First-principles data

crystal & space group & case & method & remark & result \\
\hline
Ge3Bi2S6 & R3m & - & r2SCAN+rVV10 & - & cell parameter a 3.810 Å; lattice constant c 60.34 Å \\
Pt5Co4Fe & Pmmm, no. 47 & - & r²SCAN & - & D(E) averaged from about 0.4 eV below to about 0.4 eV above E_F 0.752 states/eV per atom; spin polarization near E_F -60.93 %; largest atomic spin magnetic moment 3.342 μ_B \\
AlCoCl6 & C2, no. 5 & two-dimensional (2D) nanosheet, 1 ML & HLE17 & - & CBM depth below vacuum 7.4 eV \\
MoCu6O8 & Pm-3, no. 200 & As_O center, site fraction 1/16 & r²SCAN & doubtful & cell parameter a 5.491 Å; mean distance between the dopant and its 4 nearest neighbours 2.448 Å; per-atom volume change ΔV/V_0 3.287 % \\